First-principles data

[rev-vdW-DF2//r2SCAN+rVV10] bare Ru(0001), reaction Ru(tmm)(CO)3 → Ru(tmm)(CO)3* (between the inhibitors; Ru(tmm)(CO)3 = tricarbonyl(trimethylenemethane)ruthenium) at a full inhibitor layer of butylamine (bound by BuNH2 → C4H10N* + ½ H2; 2.5 per nm²), 1.57 nm² cell (remark: not checked against measurements; the inhibitors move aside, over an unknown barrier): energy of the adsorbed products relative to the separated reactants = -2.47 eV
[rev-vdW-DF2//r2SCAN+rVV10] bare TiN(100) surface, H2 adsorbed on a full inhibitor layer of CF3COOH (bound by CF3COOH → C2O2F3* + ½ H2; 5.6 per nm²), 1.78 nm² of surface per supercell (remark: r2SCAN+rVV10 missed its lab check on layers' densities and losses): molecular E_ads, negative for exothermic adsorption = -0.04 eV
[ωB97M-V//r2SCAN+rVV10] amorphous SiO2 surface with an OH density of 4.1 nm⁻², reaction O-[C6H15Si]* + Ru(EtCp)2 → O-Ru(EtCp)* + [C6H15Si]EtCp (Ru(EtCp)2 = bis(ethylcyclopentadienyl)ruthenium) at a full inhibitor layer of (tert-butyl)(dimethylamino)dimethylsilane (bound by SiMe2(tBu)(NMe2) + H* → SiC6H15* + C2H7N; 2.1 per nm²), 1.45 nm² of surface per supercell (remark: not checked against measurements; from a constrained structure, not a true saddle; one patch of a glass that a learned potential made; the slab has a lower form): ΔE‡ relative to the separated reactants = 5.37 eV, energy barrier with respect to the adsorbed state = 6.31 eV
[r2SCAN+rVV10] surface-hydroxylated (-111)-oriented monoclinic HfO2 carrying 2.3 terminally bound and 2.3 bridged OH per nm², MoCl5 adsorbed on a full inhibitor layer of (dimethylamino)trimethylsilane (bound by SiMe3(NMe2) + H* → SiC3H9* + C2H7N; 3.1 per nm²), less one molecule per cell,, 1.31 nm² of surface per supercell (remark: not checked against measurements; the reference layer relaxed to a lower form): molecular E_ads, negative for exothermic adsorption = -1.40 eV
[ωB97M-V//r2SCAN+rVV10] Si0.5Ge0.5(100) surface in which each Si–Ge dimer has OH on Si and H on Ge, with the OH alternating between the two sides of the row, reaction O-[C3H9Si]* + Ru(EtCp)2 → O-Ru(EtCp)* + [C3H9Si]EtCp (Ru(EtCp)2 = bis(ethylcyclopentadienyl)ruthenium) at a full inhibitor layer of (dimethylamino)trimethylsilane (bound by SiMe3(NMe2) + H* → SiC3H9* + C2H7N; 3.3 per nm²), 1.22 nm² of surface per supercell (remark: not checked against measurements; from a constrained structure, not a true saddle; one random arrangement of the alloy): ΔE‡ relative to the separated reactants = 6.23 eV, energy barrier with respect to the adsorbed state = 6.88 eV
[transition-state theory on rev-vdW-DF2//r2SCAN+rVV10] bare (110) face of tungsten, reaction MoCl5 → MoCl5* (between the inhibitors) at a full inhibitor layer of FC6H4NH2 (bound by FC6H4NH2 → C6H5NF* + ½ H2; 2.7 per nm²), 1.48 nm² periodic slab, gas held at 10 Pa (remark: not checked against measurements; each molecule is taken to wait as the bound ion; from a constrained structure, not a true saddle; the inhibitors move aside, over an unknown barrier; the top may be a constrained point on the way into the layer; with estimated vibrations): log10 of the reactive sticking coefficient at 400 °C = -8.9
[r2SCAN+rVV10] wurtzite CoO(0001) with 5.7 bridging OH per nm² (a model of native cobalt oxide), reaction C4H9O3P* + H* → C4H10 + O3P* at a full inhibitor layer of butylphosphonic acid (bound by BuPO3H2 → PC4H10O3* + H*; 2.8 per nm²), 1.40 nm² of surface per supercell (remark: this method missed its lab check on layers' densities and losses; other bonds change too): activation barrier = 2.83 eV
[transition-state theory on r2SCAN+rVV10] bare (110) face of molybdenum, reaction [C2H5S]* + Mo(CO)6 → [C2H5S]Mo(CO)5* + CO at a full inhibitor layer of diethyl sulfide (bound by Et2S → C2H5S* + C2H5*; 2.6 per nm²), 1.54 nm² periodic slab, gas held at 10 Pa (remark: not checked against measurements; from a constrained structure, not a true saddle; with estimated vibrations): Arrhenius activation energy of the surface reaction starting from the adsorbed state at 250 °C = 0.80 eV, log10 of the prefactor of the reaction from the adsorbed state in s⁻¹ at 250 °C = 9.0, decadic logarithm of the rate coefficient in s⁻¹ for reaction out of the adsorbed state at 250 °C = 1.3, log10 of the back-reaction rate constant in s⁻¹ at 250 °C = 9.5, log10 of the reactive sticking coefficient at 250 °C = -11.5